InGa2Sb3 (I-4m2, No. 119) by DFT-r2SCAN → atomic volume 31 Å3/atom
YAl2N3 (Cmc2_1, No. 36) by PET-OMat-S (machine-learned potential) → ΔH_f -1.5 eV per atom
LuLaPt2Bi2 (R3m, No. 160), Pb-on-Bi substitution (Pb_Bi) (4-fold site), doped with 12.5% lead by DFT-PBE → mean density of states in a window of roughly ±0.4 eV centred on E_F 0.196 states/eV per atom
YSc2AlN4 (Pmmm, No. 47) by DFT-r2SCAN (remark: doubtful: it includes the strain energy of another functional's geometry) → formation energy referenced to the Pmmm phases of YSc3N4 and YAl3N4 15.18 meV per atom
corundum-type Ti2O3 (0001) surface, 7.0 Å slab by DFT-PBEsol (remark: doubtful: it includes the strain energy of another functional's geometry) → E_surf 1.8 J/m^2
Ga4GeS8 (110) surface (C2/m, No. 12), 7.0 Å slab by PBE+D3(BJ) (remark: doubtful: the cells may differ in a second way, such as a distortion that only some of them made, so their differences needn't come from the stated change) → ionisation energy 6.2 eV
Hf4S2Se3Te3 (P3m1), neutral Se vacancy (site 2 of 3), 36-atom cell, from the pure elements by optB88-vdW (remark: doubtful: it includes the strain energy of another functional's geometry) → formation energy 3.8 eV
WP2 (Cmc21), (100) surface, 9.5 Å film by DFT-PBEsol → E_surf 2.7 J/m^2